DFT results

We ran DFT (r2SCAN) on CoLi₂N (space group P6/mmm, No. 191) and found that its ρ is 3.33 g/cm3, its E_hull (compound itself excluded from the hull) is 18 meV per atom, its E_coh per atom is 3.51 eV per atom and its electronic DOS g(E_F) is 0.09 per eV per atom. We ran DFT-PBEsol on PtTiSi (space group F-43m, No. 216) and found that its weighted surface energy γ̄ (Wulff shape) is 2.00 J m⁻², its fraction of the Wulff shape covered by the predominant {hkl} family is 80 %, its flatness of the minimum-surface-energy crystal shape is 1, its Wulff shape elongation is 1, its Wulff crystal sphericity is 0.91 and its formation energy ΔE_f for a 5 nm crystallite is -0.708 eV per atom. We ran r²SCAN+rVV10, with faces that a learned potential relaxed and DFT didn't on SnGaHg₂ (space group I-42d, No. 122) (face: (0 0 1)) and found that its 5 nm particle formation energy from slabs optimized with a machine learning potential rather than DFT is 0.211 eV per atom. We ran r²SCAN+rVV10 on BiHgSr₂ (space group P4/mmm, No. 123) and found that its cell volume per atom is 33 A^3/atom. When CdBe₄Po₃Te₂ (space group Imm2, No. 44) is calculated with DFT (r2SCAN), the formation enthalpy is -0.3 eV per atom. We ran r²SCAN+rVV10 on the GeSi₂O₆(11-1) surface (space group C2/c, No. 15) and found that its ionisation energy is 8.6 eV. When Pa₃CsO₂N₄ (space group P2₁/c, No. 14) is calculated with hybrid DFT (HSE06), the calculated E_gap is 2.5 eV. We ran DFT (r2SCAN) on Hf₆Na₂CsN₉ (space group C2/m, No. 12) and found that its compression modulus is 133 GPa. We ran DFT (r2SCAN) on PbPd₅RhMg₅ (space group P4/mmm, No. 123) and found that its ρ is 8.22 g/cm3, its E_hull (compound itself excluded from the hull) is 46 meV per atom, its E_coh per atom is 3.69 eV per atom and its electronic DOS g(E_F) is 0.42 per eV per atom. When Li4GaAl3O8 (space group P1) is calculated with an optimally tuned hybrid (PBE-based, with a spin-orbit correction), the calculated band gap indirectness (E_dir − E_g) from the optimally tuned hybrid is 0.07 eV. We ran DFT (r2SCAN) on BiAl₃Ti₅ (space group I4/mmm, No. 139) and found that its ρ is 5.58 g/cm3, its E_hull (compound itself excluded from the hull) is 18 meV per atom, its E_coh per atom is 4.42 eV per atom and its electronic DOS g(E_F) is 0.71 per eV per atom. When the BeIrTi₂(221) surface (space group Fm-3m, No. 225) is calculated with DFT (r2SCAN), the surface energy per unit area is 2.0 J m⁻². When the ordered PbMg₀.₅Zn₃.₅SnO₄(100) surface (space group Cm, No. 8) is calculated with DFT (r2SCAN), the surface energy per unit area is 0.2 J m⁻². When Al2SbAs (space group Pmn21) is calculated with r²SCAN+rVV10, the modulus of rigidity (G) is 36 GPa and the E is 92 GPa. We ran DFT (r2SCAN) on Hf₂Be₃O₇ (space group P-42₁m, No. 113) and found that its total magnetic moment per atom is 0.0 μ_B/atom. We ran r²SCAN+U on LiGeVO₄ (space group Imma, No. 74) and found that its cell volume per atom is 10 A^3/atom. When Ta₂La₂O₇Br₂ (space group C2/m, No. 12) is calculated with hybrid DFT (HSE06), the calculated smallest valence-to-conduction band separation at the same k-point is 3.64 eV. When RuHfLa₂O₆ (space group P2₁/c, No. 14) is calculated with DFT (r2SCAN), the formation enthalpy is -3.1 eV per atom. When WTi₄Sc₃N₈ (space group R-3m, No. 166) is calculated with DFT (r2SCAN), the modulus of rigidity (G) is 183 GPa and the E is 448 GPa. When MoV₃Ta₃Se₁₄ (space group R3, No. 146) is calculated with hybrid DFT (HSE06), the calculated E_gap is 0.6 eV. When Al₂Ru (space group Fddd, No. 70) is calculated with DFT (r2SCAN), the total magnetic moment per atom is 0.0 μ_B/atom. When YBaHO₂ (space group P3₂21, No. 154) is calculated with DFT (r2SCAN), the compression modulus is 88 GPa. When BeZnS₂ (space group I-42d, No. 122) is calculated with a search for surface states (r²SCAN) (remark: may differ on a face or cut of like energy), the calculated energy range of the band gap covered by surface states is 0.06 eV, the calculated extent of occupied surface states into the band gap is 0.00 eV and the calculated extent of unoccupied surface states into the band gap is 0.06 eV. When Sc3Zr5Ga2C5Br (space group R3m) is calculated with r²SCAN, with faces that a learned potential relaxed and DFT didn't, the 5 nm particle formation energy from slabs optimized with a machine learning potential rather than DFT is -0.771 eV per atom.